compound	space group	functional	enthalpy of formation [eV/atom]
lead zinc telluride PbZnTe2	I4/mcm, No. 140	DFT-PBEsol	0.08